Calculated properties

| compound | space group | system | method | remark | work function [eV] |
|---|---|---|---|---|---|
| O4TiW | P-421m, tetragonal | (001) slab, film thickness 11.6 Å | LDA | - | 4.05 |
| Zr4TaC5 | I4/mmm | (110) surface, 4.6 Å film | rev-vdW-DF2 | - | 3.38 |
| Bi2In2Ni3 | C2/m, monoclinic | (001) slab, film thickness 10.2 Å | PBEsol | - | 3.94 |
| TiSnSe4 | - | Bi substituting for Se (next to 1 Sn and 2 Ti) in a sheet, 6.25% Bi | PBEsol | doubtful | 5.21 |
| CdGeI6 | P312, trigonal | ultrathin sheet, 4-layer stack | PBE+D3 | doubtful | 5.97 |
| Mo3Se8Ta | Cm, monoclinic | ultrathin sheet, thickness 1 layer | LDA | - | 5.58 |
| R8 Ge | R-3 | (11-20) surface, 17.5 Å film, hydrogen-capped | PBEsol | - | 4.22 |
| OsRuAl4 | C2/m | (110) surface, 11.8 Å film | LDA | - | 4.52 |